Simulation summary

OsO2 [P42/mnm]
functional: vdW-DF-C09
remark: doubtful
average DOS within approximately ±0.2 eV of the Fermi level: 0.452 states/eV per atom

InBNSb [R3m, no. 160]
functional: r2SCAN
average DOS within approximately ±0.2 eV of the Fermi level: 0.120 states/eV per atom

L10 AuCu [P4/mmm, no. 123], (001) in-plane biaxial strain of +0.5%
functional: r2SCAN
average DOS within approximately ±0.2 eV of the Fermi level: 0.290 states/eV per atom
mean Fermi speed: 11.87 10⁵ m/s
free-carrier plasma energy averaged over all directions: 8.847 eV
unscreened plasma energy in the basal plane: 8.959 eV
c-axis Drude plasma frequency: 8.619 eV
mean ρ_0 × λ over crystal directions: 7.837 10⁻¹⁶ Ω m²

TaNb [P4/nmm]
functional: r2SCAN
average DOS within approximately ±0.2 eV of the Fermi level: 1.314 states/eV per atom
mean Fermi speed: 5.347 10⁵ m/s
G_VRH: 45.52 GPa
modulus of elasticity (Hill average): 126.4 GPa
single-crystal elastic constant C11: 263.5 GPa
single-crystal elastic constant C12: 154.2 GPa